Simulation summary

[MS1] scandium telluride Sc2Te3 (P21/m, monoclinic), (010) surface, t_film = 8.1 Å: electron affinity = 4.25 eV
[WC] hafnium oxide HfO2 (C2/m, monoclinic), (010) surface, t_film = 11.8 Å: electron affinity = 2.51 eV; vs observed: HfO2 (phase not stated): electron affinity 2.7 eV
[DFT-HSE06] Hf3ZrS2Se6, free-standing 2D crystal: electron affinity = 4.86 eV
[r²SCAN+rVV10] barium manganese fluoride BaMnF4 (Cmc21, orthorhombic), (010) surface, t_film = 22.6 Å (remark: not the ground state): electron affinity = 1.69 eV
[HSE03] InRhO3 (Pnma), (001) surface, 7.9 Å film: electron affinity = 4.17 eV
[DFT-HSE06] titanium indium selenide Ti3In2Se6 (C2/m, monoclinic), (010) surface, t_film = 5.3 Å: electron affinity = 4.26 eV
[DFT-HSE06] potassium lithium rhodium fluoride KLiRhF6 (P312, trigonal), (11-20) surface, t_film = 10.5 Å: electron affinity = 6.88 eV
[DFT-HSE06] Cd5S3SeTe(010) (Imm2, orthorhombic), t_film = 8.5 Å: electron affinity = 3.95 eV
[TASK] magnesium zinc oxide Mg2ZnO3 (Cmc21, orthorhombic), (100) surface, t_film = 9.8 Å: electron affinity = 0.88 eV
[TASK] CuBO2(110) (I-42d, tetragonal), t_film = 15.2 Å: electron affinity = 2.46 eV
[DFT-HSE06] magnesium cadmium telluride MgCdTe2 (Cm, monoclinic), (010) surface, t_film = 6.9 Å: electron affinity = 3.24 eV
[DFT-r2SCAN] InAl2P2As(010) (Cm, monoclinic), t_film = 6.0 Å: electron affinity = 4.79 eV
[DFT-PBEsol] CsK2AsO4(100) (I-42m, tetragonal), t_film = 15.9 Å: electron affinity = 2.11 eV
[DFT-HSE06] gallium aluminum sulfide GaAlS3, neutral sulfur monovacancy (next to 2 Al and 1 Ga) in a sheet, 20-atom supercell (remark: doubtful): electron affinity = 3.84 eV
[r²SCAN+SOC] hafnium nitride Hf3N4 (R-3m, rhombohedral), (11-20) surface, t_film = 8.5 Å: electron affinity = 2.29 eV
[DFT-HSE06] ZrS2Br2, neutral sulfur-on-bromine antisite in a sheet, 30-atom supercell (remark: doubtful): electron affinity = 5.56 eV
[DFT-PBEsol] cesium sodium vanadium oxide Cs2NaVO4 (P21/m, monoclinic), (010) surface, t_film = 6.1 Å: electron affinity = 1.05 eV
[r²SCAN+D3(BJ)] cadmium zinc sulfide Cd3Zn2S5 (Imm2, orthorhombic), (100) surface, t_film = 5.9 Å: electron affinity = 3.76 eV
[WC] Rb2PBr5(100) (I4mm, tetragonal), t_film = 15.4 Å: electron affinity = 3.22 eV
[vdW-DF3-opt1] In2SeS(110) (Pmn21, orthorhombic), t_film = 7.6 Å: electron affinity = 4.99 eV
[N12-SX] yttrium indium selenide YInSe3 (P3m1, trigonal), free-standing 2D crystal, 1-layer-thick film (remark: doubtful): electron affinity = 6.09 eV
[DFT-HSE06] scandium indium nitride ScIn4N5 (Cm, monoclinic), (010) surface, t_film = 7.0 Å: electron affinity = 3.70 eV
[DFT-r2SCAN] francium thorium iodide Fr2ThI6 (P-3m1, trigonal), (10-10) surface, t_film = 21.8 Å: electron affinity = 2.33 eV
[DFT-r2SCAN] Cd4HgS4Se(11-20) (R3m, rhombohedral), t_film = 4.2 Å: electron affinity = 3.86 eV